First-principles data

1. C9H17NO2 in P-1: r²SCAN+rVV10 electron mass (at 11° from a) 2.4 m_e, electron mass (at 8° from b) 3.4 m_e, electron mass (at 6° from the normal to the ab plane) 13 m_e
2. SrTeSe3 in Pnma: r²SCAN+rVV10 electron mass (along b) 0.10 m_e, electron mass (along a) 0.30 m_e, electron mass (along c) 3.0 m_e
3. Sn2O(C4O4)·H2O in No. 12: r²SCAN+rVV10 electron mass (at 4° from the normal to the ab plane) 3.2 m_e, electron mass (along b) 3.3 m_e, electron mass (at 4° from a) 6.9 m_e
4. K2Cd2(SO4)3 in P212121: r²SCAN electron mass (along c) 0.54 m_e, electron mass (along b) 0.56 m_e, electron mass (along a) 0.61 m_e
5. CsS2IO8 in No. 12: r²SCAN electron mass (along b) 0.33 m_e, electron mass (at 9° from the normal to the ab plane) 4.7 m_e, electron mass (at 9° from a) 25 m_e
6. C19H13CoNO5 in No. 15: r²SCAN+rVV10 electron mass (along b) 1.3 m_e, electron mass (at 15° from the normal to the bc plane) 3.2 m_e, electron mass (at 15° from c) 6.8 m_e
7. TiIn2TlI6 in No. 1: r²SCAN+U+rVV10 electron mass (at 24° from the normal to the ac plane) 1.6 m_e, electron mass (at 6° from [10−1]) 3.8 m_e, electron mass (at 7° from [111]) 16 m_e
8. Ir2PdSr4O9 in No. 1: r²SCAN electron mass (along a) 4.6 m_e
9. HgNaBrF2 in No. 11: r²SCAN+rVV10 electron mass (at 12° from a) 0.36 m_e, electron mass (along b) 0.55 m_e, electron mass (at 12° from the normal to the ab plane) 0.62 m_e
10. Y2EuF8 in No. 8: r²SCAN electron mass (at 11° from the normal to the ab plane) 0.85 m_e, electron mass (at 11° from a) 0.94 m_e, electron mass (along b) 1.1 m_e
11. CrGeTe3 in No. 148: r²SCAN+rVV10 electron mass (in the ab plane) 0.35 m_e, electron mass (along c) 0.79 m_e
12. NpHgSr2S5 in No. 36: r²SCAN+rVV10 electron mass (along a) 5.2 m_e, electron mass (along c) 19 m_e, electron mass (along b) 36 m_e
13. CsLiPdF6 in P312: r²SCAN electron mass (in the ab plane) 12 m_e, electron mass (along c) 25 m_e
14. ZnSrO2 in No. 122: r²SCAN electron mass (in the ab plane) 0.38 m_e, electron mass (along c) 0.33 m_e
15. YBaNaBr6 in No. 163: r²SCAN+rVV10 electron mass (in the ab plane) 3.2 m_e, electron mass (along c) 5.0 m_e
16. RuPtO4 in No. 109: r²SCAN electron mass (in the ab plane) 0.81 m_e, electron mass (along c) 1.4 m_e
17. CoCu2SiS4 in No. 31: r²SCAN electron mass (along a) 2.8 m_e, electron mass (along c) 9.7 m_e, electron mass (along b) 14 m_e
18. Re2KCs3O8 in No. 12: r²SCAN electron mass (along b) 6.9 m_e, electron mass (at 2° from c) 8.9 m_e, electron mass (at 2° from the normal to the bc plane) 41 m_e
19. NbTiInO6 in No. 163: r²SCAN electron mass (in the ab plane) 0.99 m_e, electron mass (along c) 1.2 m_e
20. DyHCl2 in No. 194: r²SCAN+rVV10 electron mass (in the ab plane) 1.0 m_e, electron mass (along c) 3.6 m_e
21. YRbGeS3 in No. 11: r²SCAN+rVV10 electron mass (along b) 0.18 m_e, electron mass (at 12° from a) 5.0 m_e, electron mass (at 12° from the normal to the ab plane) 19 m_e
22. Sr3Al2TiO8 in P-3m1: r²SCAN electron mass (in the ab plane) 3.6 m_e, electron mass (along c) 47 m_e
23. ZnMgTeSe in No. 160: r²SCAN+rVV10 electron mass (in the ab plane) 0.16 m_e, electron mass (along c) 0.17 m_e
24. ScNaK2Br6 in No. 14: r²SCAN+rVV10 electron mass (at 12° from the normal to the ab plane) 10 m_e, electron mass (along b) 11 m_e, electron mass (at 12° from a) 20 m_e